Computed values

With DFT (LDA), we obtain for monoclinic Ni5Pd2Pt2 (C2/m, no. 12) (remark: doubtful: it includes the strain energy of another functional's geometry) a formation energy from the elements of 0.01 eV per atom.
With AM05, we obtain for a (10-10) slab of rhombohedral AlGa2Pd4Ca (R-3m, no. 166) (slab thickness = 3.7 Å) a vacuum work function of 3.05 eV.
With r2SCAN+D3(BJ)-ATM, we obtain for a (001) slab of tetragonal VCs2F4 (I4/mmm, no. 139) (slab thickness = 7.3 Å) (remark: not the ground state) an E_vac − E_VBM of 0.87 eV.
Calculations on triclinic Pt2NiCoSe8 (P1, no. 1) with SOGGA (remark: doubtful: it includes the strain energy of another functional's geometry) yield a mixing enthalpy with respect to P1 CoPtSe4 and P1 NiPtSe4 of -3.711 meV atom⁻¹.
With rev-vdW-DF2, we obtain for orthorhombic IrRu2W (Cmcm, no. 63) a formation energy from the elements of -0.23 eV per atom.
With EAM (force field), we obtain for tetragonal NiPd2CoFe4 (P4/mmm, no. 123) a volume of 12.5 Å^3/atom.
With r2SCAN+D3(BJ), we obtain for a Te(Pt) center in 1T-PtSe2 (1 out of 9) a unit-cell edge length a of 3.738 angstrom, a length of lattice vector c of 5.394 angstrom, an average distance from the dopant site to its 6 nearest neighbors of 2.753 angstrom and a lattice volume change on a per-atom basis of 3.563 %.
With optB88-vdW, we obtain for NbW2SnS8 (P3m1) an electronic density of states near the Fermi level (within about 0.4 eV) of 0.241 states/eV per atom.
With vdW-DF2, we obtain for rhombohedral AlPd4YMg2 (R-3m, no. 166) (remark: doubtful: it includes the strain energy of another functional's geometry) a formation energy from the elements of -0.79 eV per atom.
Calculations on a (110) slab of cubic AlCoRh2 (Fm-3m, no. 225) (slab thickness = 8.3 Å) with DFT-r2SCAN yield a mean NN distance of 2.517 angstrom, a z_max − z_min of the slab's atomic positions of 6.332 angstrom and a minimum interatomic distance of 2.479 angstrom.
With DFT-r2SCAN, we obtain for a Va(O)^0 center in cubic CuRa2PoO6 (Fm-3m, no. 225) (supercell size: 40 atoms) an electronic density of states near the Fermi level (within about 0.4 eV) of 0.199 states/eV per atom.
Calculations on tetragonal AgPdZr (I4mm, no. 107) with MACE-MPA-0 (machine-learned potential) yield a bulk modulus K of 135 GPa.